Simulation summary

Zn2Pb2SeS3 (space group Pm) | r²SCAN (remark: without LO-TO splitting) | maximum zone-center phonon frequency (no LO-TO splitting) 332 cm-1
hafnium zirconium oxide (HfZr₂O₆) (space group Cm, no. 8) | r²SCAN (remark: without LO-TO splitting) | maximum zone-center phonon frequency (no LO-TO splitting) 773 cm-1
L12 Pt3In (space group Pm-3m) | r²SCAN (remark: without LO-TO splitting) | maximum zone-center phonon frequency (no LO-TO splitting) 182 cm-1
Tl2CdZnF6 (space group P4/mmm), +2.4% biaxial strain in the (001) plane, other dimensions held | PBEsol (remark: without LO-TO splitting) | maximum zone-center phonon frequency (no LO-TO splitting) 445 cm-1
magnesium zinc telluride (Mg₅ZnTe₆) (space group P3̄1m, no. 162), +2% [0001] uniaxial strain | r²SCAN (remark: without LO-TO splitting) | maximum zone-center phonon frequency (no LO-TO splitting) 284 cm-1
γ-caesium lead triiodide, -1.6% [100] uniaxial strain | CHGNet 0.3.0+D3(BJ) (machine-learned potential) (remark: without LO-TO splitting) | maximum zone-center phonon frequency (no LO-TO splitting) 92 cm-1
Ti3Pt3GeSi2 (space group Imm2) | PET-OMat-S (machine-learned potential) (remark: without LO-TO splitting) | maximum zone-center phonon frequency (no LO-TO splitting) 349 cm-1
intermetallic BaNi₂Cd (space group R3̄m, no. 166) | HSE06 (remark: without LO-TO splitting) | maximum zone-center phonon frequency (no LO-TO splitting) 210 cm-1
Nb2TaMo2 (space group I4/mmm) | PET-OMat-S (machine-learned potential) (remark: without LO-TO splitting) | maximum zone-center phonon frequency (no LO-TO splitting) 233 cm-1
L12 Ag3Mg (space group Pm-3m) | vdW-DF3-opt1 (remark: without LO-TO splitting) | maximum zone-center phonon frequency (no LO-TO splitting) 219 cm-1
tungsten molybdenum nitride (WMoN) (space group P4/nmm, no. 129) | SevenNet-0 (machine-learned potential) (remark: without LO-TO splitting) | maximum zone-center phonon frequency (no LO-TO splitting) 651 cm-1
CdCuAgGeS₄ (space group I4̄, no. 82) | PET-MAD-S 1.6+D3(BJ) (machine-learned potential) (remark: without LO-TO splitting) | maximum zone-center phonon frequency (no LO-TO splitting) 359 cm-1